DFT results

LAK on r2SCAN geometries predicts that an O atom (bonded to 3 In and 1 Ga; 3.77 Å from the defect) at interstitial H (charge -1; as a hydroxyl; nearest metals In at 2.6 Å, In at 2.8 Å, In at 2.8 Å, In at 2.9 Å and Ga at 3.0 Å) in amorphous In-Ga oxide (In:Ga = 3:1) (remark: such values missed their lab check; a learned potential made the glass; the structure isn't a minimum in HSE06; it may ionize in a larger cell; metals trap two of the electrons, and in HSE06 such forms are almost never as stable as charge +1; includes a lasting rearrangement of the glass) has a ¹⁷O QCC (C_Q) of -2.66 MHz. HSE06-D3//r2SCAN+rVV10 predicts that (benzene)(1,3-cyclohexadiene)ruthenium adsorbed on hydroxylated monoclinic ZrO2(-111), with 4.5 bridging OH per nm² (coverage 0.75 per nm², intact) (remark: not checked against measurements) has an adsorption energy E_ads (negative = exothermic) of -1.17 eV. HSE06 predicts that a vacancy of Si in zinc-blende SiGe in F-43m (an ordered alloy, charge -2, spin 1, about C3v symmetry, nucleus: Si with 4 Ge at 2.40 Å, 6.2 Å from the atom with the most spin, mean of 3 alike) (remark: the ground state is unsure; the isotropic part lacks core polarization) has a smallest-magnitude principal value of the ²⁹Si hyperfine tensor of -3.20 MHz, a ²⁹Si A-tensor principal component of second-largest magnitude of -3.40 MHz and a largest-magnitude principal value of the ²⁹Si hyperfine tensor of -5.32 MHz. collision theory for hard spheres 5 Å across gives the gas-phase insertion MoOCl4 + SiCl2 → MoO(SiCl3)Cl3 (remark: not checked against measurements; no saddle was found, and the real rate may be far lower; may be far slower at low pressure; a second search found a slower path, over a saddle) a log10 of an upper limit on the rate constant (cm³ molecule⁻¹ s⁻¹) at 100 °C in the high-pressure limit of -9.6, a log10 of an upper limit on the rate constant (cm³ molecule⁻¹ s⁻¹) at 200 °C in the high-pressure limit of -9.5, a log10 of an upper limit on the rate constant (cm³ molecule⁻¹ s⁻¹) at 300 °C in the high-pressure limit of -9.5 and a log10 of an upper limit on the rate constant (cm³ molecule⁻¹ s⁻¹) at 400 °C in the high-pressure limit of -9.5. HSE06 ΔSCF predicts that a Si atom (bonded to 3 O at 1.61 to 1.62 Å and 1 N at 1.69 Å; bonded to the added N; 5.2 Å into the amorphous SiO2 from the interface) at an O vacancy with added NH (charge 0; 6.3 Å into the amorphous SiO2 from the interface) in a stack of SiO2 on InGaZnO4 (both amorphous, model 2) (remark: atoms' shifts narrowly missed their lab check; one small model of the interface; the frozen core made Si's shifts 12% too large in test molecules) has a Si 2p binding energy shift with respect to the same atom without the defect of -0.42 eV. r2SCAN+rVV10 gives a free-standing (-111) film of 6 cation layers cut from monoclinic (P21/c) ZrO2 (bare, doped with 1 Sr for Zr and 1 O vacancy per 44 Å² cell, dopants in the middle layers) (remark: not checked against measurements; the k-mesh can miss a band edge) an ionisation energy on the higher-vacuum-level side of 6.86 eV, an ionisation potential referenced to the lower of the two faces' vacuum levels of 6.82 eV, an E_EA on the high-vacuum-level side of the film of 3.19 eV, a χ (surface with lower E_vac) of 3.16 eV and a calculated E_g (counting any surface states) of 3.7 eV. B3LYP-D4/C-PCM with 12 explicit outer waters predicts that the aqueous species Cu(C3H6NO2)(H2O)3⁺ (square pyramidal, doublet, ligand bound by 1 amine N and 1 carboxyl O; ligand, in any protonation state: L-alaninate) has an avg. d(Cu–O_carboxyl) of 1.989 Å, a Cu–N(ligand amine) distance (mean) of 1.997 Å, a mean Cu–O(aqua) distance of 2.142 Å, a count of donated hydrogen bonds to outer-sphere water of 7 and a number of solute–outer water hydrogen bonds with the solute as acceptor of 2. HSE06 predicts that a vacancy of O in cubic Y2O3 in Ia-3 (charge -1, spin 1/2, about C1 symmetry, nucleus: Y with 5 O at 2.25 to 2.37 Å, with the most spin) (remark: hardly checked against measurements for such a metal; the orbital term is left out, and may be large; the isotropic part lacks core polarization) has a ⁸⁹Y isotropic hyperfine coupling constant of -26.9 MHz and an axial component b of the ⁸⁹Y hyperfine tensor (where A∥ = a + 2b) of -3.81 MHz. r2SCAN+rVV10 gives the reaction O-Sn(NMe2)3* + O3 → O-Sn(NMe2)2(NMeCH2-OOOH)* (oxidant's insertion; following O-H* + Sn(NMe2)4 → O-Sn(NMe2)3* + HNMe2; the grafted Sn is bonded to one O of the surface) on α-cristobalite SiO2(101) with 4.9 single Si-OH groups per nm² (1.63 nm² cell) a Bader charge of the reacting C atom at the transition state of 0.38 e and a Bader charge of the reacting H atom at the transition state of 0.32 e. r2SCAN+rVV10 gives the reaction O-H* + GaMe3 → O-GaMe2* + CH4 (first ligand exchange) on hydroxylated (010) surface of β-Ga2O3 with terminal and bridging OH densities of 5.8 and 5.8 nm⁻², respectively (1.37 nm² cell) a ZPE correction to the activation barrier, relative to the adsorbed state of -0.12 eV, a ZPE(TS) − ZPE(separated reactants) of -0.03 eV, a ZPE contribution to the adsorption energy of the precursor state before reaction of 0.09 eV and a zero-point energy correction to the reaction energy from the separated reactants to the separated products of 0.04 eV. ωB97X-D3(BJ) predicts that gaseous MoF3(NH2) (name: amidotrifluoromolybdenum) has a min. Mo-F distance (centre to ligand) of 1.863 Å, a max. central atom-ligand distance d(Mo-F) of 1.878 Å, a Mo–N distance of 1.903 Å, a minimum bond angle θ(F–Mo–F) of 107 degrees, a maximum bond angle θ(F-Mo-F) of 116 degrees and a narrowest F–Mo–N angle of 91 degrees. RPBE gives diffusion of the Mo vacancy along the coincidence interface of tetragonal MoSi2(110) with N-terminated wurtzite AlN(000-1) (matched at 4:9 surface cells, rotated by 0.1°, AlN strained by -2.8% and -3.1%) (remark: the same calculation in r2SCAN missed its lab check; an idealized interface) a segregation energy relative to the same defect in bulk MoSi2 (negative = favourable) of -2.31 eV. rev-vdW-DF2//r2SCAN+rVV10 gives MoOCl4 adsorbed on a full inhibitor layer of bis(dimethylamino)dimethylsilane (bound by SiMe2(NMe2)2 + H* → SiC4H12N* + C2H7N; 1.8 per nm²), less one molecule per cell, on amorphous Al2O3 with 7.2 OH/nm² (1.11 nm² cell) (remark: not checked against measurements; one patch of a glass that a learned potential made; the slab has a lower form) an adsorption energy of the intact molecule, negative when bound of -0.76 eV. r²SCAN predicts that orthorhombic HfO2 (space group Pbca, antipolar) (clamped to the polar phase's (011) plane at 0% biaxial strain, in its own lowest orientation) (remark: not checked against measurements) has a smallest pseudocubic lattice constant of 5.004 Å, a second-longest pseudocubic lattice parameter of 5.063 Å and a longest edge of the pseudocubic cell of 5.247 Å. r2SCAN+rVV10 gives silicon-doped wurtzite GaN (12.5% of the cation sites) with 4.17% compensating cation vacancies (stress-free, one quasi-random Ga40Si6N48 cell) an average Bader charge of Ga of 1.68 e, an average Bader charge of Si of 3.14 e and an average Bader charge of N of -1.79 e. scalar-relativistic r2SCAN predicts that an isolated pair of neutral B and Cd atoms (lowest electronic state found, relative to the separate atoms) (remark: not checked against measurements) has an interaction energy at a separation of 0.4 Å of 947.8 eV, an interaction energy at a separation of 0.45 Å of 696.5 eV, an interaction energy at a separation of 0.5 Å of 525.9 eV, an interaction energy at a separation of 0.6 Å of 307.5 eV, an interaction energy at a separation of 0.7 Å of 178.6 eV and an interaction energy at a separation of 0.8 Å of 106.1 eV.